{"compound": "H4ScNF4", "space_group": "I4/mcm", "system": "at 2 GPa", "method": "r²SCAN+D3(BJ)", "remark": "doubtful", "hole effective mass mh* harmonically averaged over directions [m₀]": 1.534}
{"compound": "orthorhombic ordered Zr0.25Ti0.75O2", "space_group": "C222", "system": "under biaxial strain of +2.4% in the (100) plane, other dimensions fixed", "method": "PBEsol", "E_strained − E_unstrained [meV per atom]": 15.69, "⟨σ∥⟩ (tension positive) [GPa]": 8.737}